{"formula": "non-crystalline InGaZnO4", "case": "O atom (bonded to 1 Ga and 3 Zn; 2.98 Å from the defect) at an O vacancy holding two H (charge 0; as two H on metals; the missing O was bonded to 3 In and 1 Zn; nearest metals Zn at 1.9 Å, In at 2.2 Å, In at 2.2 Å, In at 2.3 Å and Zn at 3.0 Å)", "xc": "HSE06 on r²SCAN geometries", "remark": "such values missed their lab check; a learned potential made the glass; the sign means little, as η is near 1", "C_Q (e²qQ/h) of ¹⁷O [MHz]": -2.09}